First-principles data

formula & theory & remark & log10 of an upper bound on the high-pressure rate constant in s⁻¹ (200 °C) & log10 of an upper bound on the high-pressure rate constant in s⁻¹ (300 °C) & log10 of an upper bound on the high-pressure rate constant in s⁻¹ (400 °C) \\
\hline
gas-phase reaction Y(OH)3 → Y(OH)2 + OH & a collision-limit estimate on r2SCAN-D4//PBE0-D3(BJ) & not checked against measurements & -37.6 & -28.0 & -21.2 \\